Computed values

crystal; symmetry; system; method; result
VGe2 (vanadium digermanide); I4/mmm; shear strain of +5.4% between the [001] and [110] directions; HSE12s+SOC; computed band gap 0.0 eV
Pb2AlTaO6 (lead aluminum tantalum oxide); Fm-3m; -; r2SCAN+rVV10; hole mass (harmonic mean over directions) 0.454 m_e